Simulation summary

At the PBEsol level, rhombohedral Pd3Cd (R-3m) shows a volume of 15 A^3/atom.